[GGA-PBEsol] tetragonal FeRhAu in P4/nmm: electronic density of states near the Fermi level (within about 0.2 eV) = 1.005 states/eV per atom, spin polarization around the Fermi energy = -10.06 %, highest spin moment of any atom = 2.748 Bohr magnetons, MAE per atom (> 0 for easy axis) = 0.149 meV atom⁻¹, uniaxial magnetocrystalline anisotropy constant Ku (positive for easy axis) = 1.696 MJ/m³, element-resolved orbital moment for the most magnetic element = 0.053 Bohr magnetons
[GGA-PBEsol] tetragonal ScNb4Fe5 in P4/mmm, -1.2% uniaxial strain along [100]: electronic density of states near the Fermi level (within about 0.2 eV) = 0.816 states/eV per atom, spin polarization around the Fermi energy = 61.31 %, highest spin moment of any atom = 1.171 Bohr magnetons, strain energy per atom = 1.448 meV atom⁻¹, σ_uniaxial (tensile > 0) = -2.491 GPa
[r²SCAN+rVV10] cubic Ir7Pb in Fm-3m (remark: doubtful): electronic density of states near the Fermi level (within about 0.2 eV) = 0.728 states/eV per atom
[rVV10] Ta5W4Al in P4/mmm: electronic density of states near the Fermi level (within about 0.2 eV) = 0.513 states/eV per atom
[HSE12s] Nb3Ru4In in R-3m, +0.75% biaxial strain in the (0001) plane: electronic density of states near the Fermi level (within about 0.2 eV) = 0.655 states/eV per atom, strain energy per atom = 2.412 meV atom⁻¹, average in-plane stress (σxx + σyy)/2 (tensile > 0) = 3.187 GPa
[PBEsol+SOC] orthorhombic UPt in Cmcm (remark: doubtful): electronic density of states near the Fermi level (within about 0.2 eV) = 2.428 states/eV per atom, maximum absolute local orbital moment = 0.405 Bohr magnetons
[WC] tetragonal NiPt6In in P4/mmm: electronic density of states near the Fermi level (within about 0.2 eV) = 1.294 states/eV per atom
[HSE06 hybrid DFT] orthorhombic In2GaP2As in Immm, at 15 GPa: electronic density of states near the Fermi level (within about 0.2 eV) = 0.370 states/eV per atom
[HSE06 hybrid DFT] orthorhombic PtPdCo3 in Imm2: electronic density of states near the Fermi level (within about 0.2 eV) = 0.321 states/eV per atom, spin polarization around the Fermi energy = -25.14 %, highest spin moment of any atom = 2.239 Bohr magnetons
[r2SCAN meta-GGA] orthorhombic BaAgPbGa2 in Imm2: electronic density of states near the Fermi level (within about 0.2 eV) = 0.414 states/eV per atom
[SOGGA] Ba2IrCuAl4 in Amm2: electronic density of states near the Fermi level (within about 0.2 eV) = 0.562 states/eV per atom
[TM] trigonal Ga2B2As3Sb in P3m1, -2% biaxial strain in the (10-10) plane: electronic density of states near the Fermi level (within about 0.2 eV) = 0.143 states/eV per atom
[DFT-LDA] MnCo2Al in Fm-3m, -1.5% biaxial strain in the (001) plane: electronic density of states near the Fermi level (within about 0.2 eV) = 0.534 states/eV per atom, average vF = 1.491 10⁵ m/s, spin polarization around the Fermi energy = 89.52 %, highest spin moment of any atom = 2.446 Bohr magnetons, MAE per atom (> 0 for easy axis) = 0.034 meV atom⁻¹, uniaxial magnetocrystalline anisotropy constant Ku (positive for easy axis) = 0.497 MJ/m³
[WC] Ti3Pd5 in P4/mmm, +2.4% uniaxial strain along [100]: electronic density of states near the Fermi level (within about 0.2 eV) = 0.719 states/eV per atom
[rVV10] Bi2Te3-type In2Te3, +6.75% shear strain between [1-100] and [11-20]: electronic density of states near the Fermi level (within about 0.2 eV) = 0.346 states/eV per atom, strain energy per atom = 9.168 meV atom⁻¹, shearing stress = 1.319 GPa
[HSE06 hybrid DFT] ScAuSn in P-62m: electronic density of states near the Fermi level (within about 0.2 eV) = 0.304 states/eV per atom
[BEEF-vdW] tetragonal Au4In in I4/m: electronic density of states near the Fermi level (within about 0.2 eV) = 0.299 states/eV per atom
[r²SCAN+D3(BJ)] monoclinic PdAgBr6 in C2/m, +1.5% biaxial strain in the (001) plane: electronic density of states near the Fermi level (within about 0.2 eV) = 0.353 states/eV per atom, strain energy per atom = 0.909 meV atom⁻¹, average in-plane stress (σxx + σyy)/2 (tensile > 0) = 0.375 GPa
[DFT-LDA] rhombohedral AgCu3S2 in R-3m: electronic density of states near the Fermi level (within about 0.2 eV) = 0.092 states/eV per atom
[GGA-PBEsol] tetragonal TaCo6Cu in P4/mmm: electronic density of states near the Fermi level (within about 0.2 eV) = 1.024 states/eV per atom, spin polarization around the Fermi energy = -81.20 %, highest spin moment of any atom = 1.722 Bohr magnetons
[vdW-DF2] orthorhombic V6CrRu in Cmmm, at 5 GPa: electronic density of states near the Fermi level (within about 0.2 eV) = 1.010 states/eV per atom
[HSE06 hybrid DFT] MgCdCo2Ni2In2 in P-4m2: electronic density of states near the Fermi level (within about 0.2 eV) = 0.295 states/eV per atom, spin polarization around the Fermi energy = -11.70 %, highest spin moment of any atom = 1.838 Bohr magnetons
[r²SCAN+rVV10] CrGa3 in I4/mmm (remark: not the ground state): electronic density of states near the Fermi level (within about 0.2 eV) = 0.328 states/eV per atom, spin polarization around the Fermi energy = 0.00 %, highest spin moment of any atom = 2.949 Bohr magnetons
[OFR2] cubic TaPd7 in Fm-3m: electronic density of states near the Fermi level (within about 0.2 eV) = 0.788 states/eV per atom
[HSE06 hybrid DFT] rhombohedral IrCu5 in R32: electronic density of states near the Fermi level (within about 0.2 eV) = 0.299 states/eV per atom
[r2SCAN meta-GGA] tetragonal ScPt5As in P4/mmm: electronic density of states near the Fermi level (within about 0.2 eV) = 0.211 states/eV per atom, modulus of rigidity (Hill average) = 76.35 GPa, Hill-averaged Young's modulus = 204.1 GPa, C11 = 296.9 GPa, C12 = 174.3 GPa, C13 = 160.6 GPa
[AM05] cubic V3Fe in Pm-3n: electronic density of states near the Fermi level (within about 0.2 eV) = 0.801 states/eV per atom
[optB88-vdW] famatinite-type Cu3SbSe4: electronic density of states near the Fermi level (within about 0.2 eV) = 0.308 states/eV per atom
[DFT-LDA] orthorhombic ScHfPd4Si2 in Amm2: electronic density of states near the Fermi level (within about 0.2 eV) = 0.456 states/eV per atom
[HSE06 hybrid DFT] InBi in P4/nmm, +2% uniaxial strain along [110], other dimensions held (remark: doubtful: the k-mesh, or the interpolation on it, may be too coarse): electronic density of states near the Fermi level (within about 0.2 eV) = 0.115 states/eV per atom
[DFT-LDA] tetragonal V5CoSi2 in P-4m2: electronic density of states near the Fermi level (within about 0.2 eV) = 0.793 states/eV per atom
[r²SCAN+D3(BJ)] orthorhombic PdNS2F6 in Cmmm: electronic density of states near the Fermi level (within about 0.2 eV) = 0.274 states/eV per atom